At the r2SCAN+D3(BJ) level, C₁₀H₆Te₂ (P1̄) (at 0.5 GPa) shows a calculated band gap of 2.00 eV. At the DFT (LDA) level, TiWMoCo (Imm2) shows a calculated band gap of 0.00 eV. At the GFN1-xTB (tight binding) level, W₂S₃ (P2₁/m) (+1% biaxial strain in the (001) plane, other dimensions held) shows a calculated band gap of 0.00 eV. According to DD-r2SCANH+SOC, 3R-LaCuO₂ (+0.8% biaxial strain in the (10-10) plane) has a calculated band gap of 4.51 eV.